{"formula": "Rh6Pd2Zn6Te", "sg": "P-4m2", "xc": "r2SCAN", "V/N [A^3/atom]": 14}
{"formula": "Ba2Bi2O5", "sg": "Pnnm", "xc": "r²SCAN+U", "ΔEf [eV atom⁻¹]": -2.2}
{"formula": "tantalum gold carbide (Ta3Au2C2)", "sg": "R-3m", "xc": "r2SCAN", "ΔEf [eV atom⁻¹]": -0.5}
{"formula": "Rb2ZnSe2", "sg": "Ibam", "case": "(101) surface", "xc": "r²SCAN+rVV10", "surface energy [J/m²]": 0.4}
{"formula": "Cu11Bi10Sb2S23", "sg": "Pm", "xc": "r2SCAN", "ΔEf [eV atom⁻¹]": -0.3}
{"formula": "Mg2KHTe2", "sg": "P4/mmm", "xc": "G0W0 from r²SCAN (with r²SCAN's spin-orbit coupling added)", "computed G0W0+SOC direct band gap [eV]": 3.46, "lowest direct bandgap relative to the fundamental bandgap (one-shot GW with spin-orbit interaction) [eV]": 0.12}
{"formula": "NaBC", "sg": "P-6m2", "xc": "QSGW with the vertex", "Eg (QSGW with vertex corrections) [eV]": 1.42, "smallest direct gap in vertex-corrected quasiparticle self-consistent GW [eV]": 1.42}
{"formula": "Ra4Nb6O13", "sg": "I4/mmm", "xc": "r2SCAN", "density ρ [g/cc]": 8.17, "formation energy ΔEcp relative to the most competing phases [meV atom⁻¹]": 18, "cohesive energy [eV atom⁻¹]": 6.34, "density of states at the Fermi energy [per eV per atom]": 0.14}
{"formula": "Y5Zr2BCl12", "sg": "P-1", "xc": "HSE06", "computed bandgap [eV]": 0.0}
{"formula": "YSn4 intermetallic", "sg": "I4/m", "xc": "r2SCAN", "V/N [A^3/atom]": 26}
{"formula": "yttrium silver aluminum oxide (Y23AgAl8O48)", "sg": "P1", "xc": "HSE06", "bandgap calculated with spin–orbit coupling (SOC) [eV]": 2.12}
{"formula": "Er4Rh3Pt9", "sg": "Pm-3m", "xc": "r2SCAN", "remark": "4f levels left out", "computed bandgap [eV]": 0.0}
{"formula": "HfMgCa3Si3O12", "sg": "Ia-3", "xc": "r²SCAN+U ΔSCF, scaled to measurement", "estimated lowest 4f→5d absorption energy of Ce³⁺ [eV]": 2.72}
{"formula": "Ba4Cu5Ag", "sg": "C2/m", "xc": "r2SCAN", "remark": "the magnetic order is undecided", "largest site-resolved magnetic moment [Bohr magnetons]": 0.02, "saturation magnetic polarisation Js [T]": 0.01, "unsigned degree of spin polarisation at EF [%]": 15}
{"formula": "Mg2ZrRh2 intermetallic", "sg": "I4/mmm", "case": "(001) facet", "xc": "r2SCAN", "workfunction [eV]": 2.9}
{"formula": "Li2GeOSe2", "sg": "Cmc2_1", "xc": "r2SCAN", "density ρ [g/cc]": 3.75, "formation energy ΔEcp relative to the most competing phases [meV atom⁻¹]": 57, "cohesive energy [eV atom⁻¹]": 3.75}
{"formula": "Na5PS4Br2", "sg": "Amm2", "xc": "r²SCAN+rVV10", "incompressibility [GPa]": 24}
{"formula": "Ag2GeS3", "sg": "Cc", "xc": "HSE06", "ΔEf [eV atom⁻¹]": -0.3, "measured": "Ag2GeS3 (Cmc21): formation enthalpy -0.342 eV/atom (298 K, EMF)"}
{"formula": "potassium tungsten oxide (K2WO3)", "sg": "Immm", "xc": "r²SCAN+rVV10", "ΔEf [eV atom⁻¹]": -2.0}
{"formula": "Sr7Ag24AuF48", "sg": "Cmm2", "xc": "HSE06", "computed bandgap [eV]": 0.3}
{"formula": "ZnTiN2", "sg": "Cc", "case": "(22-1) surface", "xc": "r²SCAN+rVV10", "remark": "may be polar", "surface energy [J/m²]": 2.0}
{"formula": "scandium vanadium oxide (Sc4V2O11)", "sg": "P-1", "xc": "r²SCAN+U", "ΔEf [eV atom⁻¹]": -3.3}
{"formula": "LiSc2S4H(001) surface", "sg": "Pm", "xc": "r2SCAN", "remark": "may be polar", "surface energy [J/m²]": 0.3}
{"formula": "monoclinic TiO", "sg": "C2/m", "xc": "r²SCAN+U", "largest site-resolved magnetic moment [Bohr magnetons]": 0.74, "saturation magnetic polarisation Js [T]": 0.00}
{"formula": "magnesium sulfide (MgS)", "sg": "P6_3/mmc", "xc": "r2SCAN", "G [GPa]": 52, "Young's modulus [GPa]": 127}
{"formula": "Nb4TaBaRbO9", "sg": "P4mm", "xc": "r2SCAN", "V/N [A^3/atom]": 13}
{"formula": "magnesium zinc oxide (MgZnO2)", "sg": "Fd-3m", "xc": "an optimally tuned hybrid (PBE-based, with a spin-orbit correction)", "computed difference between the minimum direct gap and the fundamental gap with the optimally tuned hybrid functional [eV]": 0.11}
{"formula": "sodium palladium tin selenide (Na2PdSnSe4)", "sg": "I4/mcm", "case": "(110) facet", "xc": "r2SCAN", "surface energy [J/m²]": 0.2}
{"formula": "LiAsTeO6", "sg": "R3", "xc": "r2SCAN", "V/N [A^3/atom]": 12}
{"formula": "aluminum fluoride (Al2F7)", "sg": "I-4m2", "xc": "r2SCAN", "ΔEf [eV atom⁻¹]": -3.4}
{"formula": "ZnCdGe2As4", "sg": "I-4", "xc": "the study of doping limits (r²SCAN, against HSE06's band edges)", "n-type doping limit below the conduction band minimum [eV]": -0.24, "p-type pinning energy relative to the VBM [eV]": -0.11}
{"formula": "WTiSc2N5H", "sg": "P1", "xc": "r2SCAN", "V/N [A^3/atom]": 10}